DFT results

formula; symmetry; functional; computed band gap [eV]
AlGa₂PSe₃; Cm, No. 8; LAK; 1.36
LuYGe₂O₇; C2, No. 5; r2SCAN; 4.49